{"compound": "Hf₅Te₈", "space_group": "C2/m", "system": "Vac_{Hf}⁰ (site 1 of 3), 26-atom cell, Hf-rich growth conditions", "method": "PBEsol", "ΔE_f [eV]": 0.63}
{"compound": "La₂RhSi₃", "space_group": "P6/mmm", "system": "Vac_{Rh}⁰, 24-atom simulation cell, with respect to the elemental phases", "method": "SevenNet-0 (machine-learned potential)", "ΔE_f [eV]": 1.90}